## 4H-silicon carbide (P6_3mc), Ti_{Si}–O_{i}, 4H polytype, charge -2, on the Si site with 4 C at 1.88 to 1.89 Å, atom: Ti with 1 O at 1.90 Å and 4 C at 2.06 to 2.11 Å, part of the defect
HSE06 ΔSCF on r2SCAN geometries results
remark: such values missed their lab check, which had only other elements
Ti 2p core-level binding energy shift relative to substitutional Ti on the Si site in charge state 0: -0.84 eV

## β-silicon nitride, O_{N}–V_{N}, 3-fold Si-coordinated N site (mean distance 1.73 Å) and 3-fold Si-coordinated N site (mean distance 1.74 Å), total magnetic moment 0 μB for q = 0 and 1 μB for q = -1, metastable configuration for q = 0
DD-r2SCAN + one-dimensional multiphonon theory with HSE06 coupling results
remark: from an extrapolated curve; such values missed their lab check badly, and real capture can be far faster
direct NMP electron capture cross section, 300 K, charge state 0: 2.7e-22 cm²

## rutile germanium dioxide (P4_2/mnm), Ir_{Ge}
r2SCAN with HSE06 band edges results
highest stable charge state: 2 e
lowest stable charge state: -1 e

## As vacancy plus N close to the interface between Al2O3 and the cation-terminated (001) face of In0.5Ga0.5As, 2.0 Å beneath interface 1 in In0.5Ga0.5As, upper cation-terminated (001) In0.5Ga0.5As–Al2O3 interface
HISS results
remark: one site in one model; includes a wider rearrangement of the stack; not checked against measurements
binding energy with respect to atomic N (positive = exothermic binding), q = 0 → 0: 5.32 eV
binding energy relative to an isolated N atom (positive if bound) with the Fermi level at the valence band maximum of In0.5Ga0.5As: 4.41 eV
N binding energy E_b (free-atom reference, positive if bound, E_F at In0.5Ga0.5As midgap): 4.82 eV
binding energy with respect to free atomic nitrogen for a Fermi level at the In0.5Ga0.5As conduction-band edge (positive means favourable): 5.23 eV

## Si-Si bond-cleavage reaction of Si(OH)3-SiH2PH2 with OH⁻ in aqueous medium (P-doped Si cluster model), 3 extra explicit H2O, [etchant] = 1 M, associative pathway
LC-ωPBE-D3(BJ)/SMD//B3LYP-D4 results
remark: this method missed its lab check
Gibbs free energy of the reactant complex relative to the separated reactants at 25 °C: -11.7 kJ mol⁻¹
free energy of TS1 (Si–O formation with H transfer) relative to the isolated reactants at 25 °C: 43.7 kJ mol⁻¹
relative free energy ΔG of the adduct IM1 at 25 °C (separated reactants taken as zero): 18.8 kJ mol⁻¹
second-intermediate free energy referenced to the free reactants (bond broken, entering group bonded to the centre, 25 °C): -5.4 kJ mol⁻¹
Gibbs free energy of TS3 (H transfer) relative to the separated reactants at 25 °C: 2.5 kJ mol⁻¹
free energy of the product complex with respect to the isolated reactants at 25 °C: -104.8 kJ mol⁻¹

## tetragonal hafnium silicate (I4_1/amd), Y_{Hf}–H_{i}, charge +1, spin 1/2, about C1 symmetry, nucleus: O with 1 Si at 1.68 Å, 1 Hf at 2.18 Å and 1 Y at 2.63 Å, with the most spin
DFT-HSE06 results
isotropic hyperfine interaction with the oxygen-17 nucleus: -54.4 MHz
¹⁷O anisotropic HFCC A_aniso (A∥ = A_iso + 2A_aniso): -92.7 MHz
¹⁷O quadrupolar coupling constant C_Q: -9.91 MHz
nuclear quadrupole coupling asymmetry η: 0.76
spin-up minus spin-down electron count in the atom's Voronoi cell: 0.585 electrons
s-projected spin magnetization within the atom's PAW sphere: 0.011 electrons

## amorphous In-Ga-Zn-O (In:Ga:Zn = 1:3:2), Ga atom (neighbours O at 1.82, 1.82, 1.83 and 1.84 Å; nearest metal Ga at 2.81 Å; 2.44 Å from the defect) at interstitial H (charge +1; as a hydroxyl; nearest metals Ga at 2.4 Å, Zn at 2.6 Å, Ga at 2.7 Å, Ga at 2.9 Å and Zn at 3.0 Å)
HSE06 on r2SCAN geometries results
remark: such values missed their lab check; a learned potential made the glass
⁷¹Ga quadrupole coupling C_Q (eQV_zz/h): -12.5 MHz
asymmetry parameter of the nuclear quadrupole interaction: 0.34

## an α-In2Se3-type monolayer of In2SSe2 (S-In-Se-In-Se from the bottom), the polar form is the one with its fourfold metal below, in the reversed form with its fourfold metal above, on the polar form's lattice
DFT-PBEsol results
remark: not checked against measurements
total energy referenced to the polar state: 8.20 meV per 5-atom cell
electrostatic potential difference (top vacuum minus bottom vacuum): 1.466 V